With transition-state theory on optB88-vdW//r2SCAN+rVV10 (no better than guessing on published processes), we obtain for the initial uptake of (2,4-dimethylpentadienyl)(ethylcyclopentadienyl)ruthenium after the inhibitor bis(dimethylamino)dimethylsilane (100 Pa; a layer with a one-molecule gap in each cell wherever it stays) on bare TiN(100) versus amorphous SiO2 with 4.1 OH per nm² (precursor at 10 Pa) (remark: r2SCAN+rVV10 missed its lab check on sticking probabilities; first steps on ideal surfaces, not a film's selectivity; one patch of a glass that a learned potential made; the slab has a lower form; this approach missed its lab check on selectivity; uptake on SiO2 is rough; uptake on TiN(100) is rough) a log10(rate on TiN(100) / rate on SiO2) at 150 °C of -10.6 and a log10(rate on TiN(100) / rate on SiO2) at 250 °C of -9.8.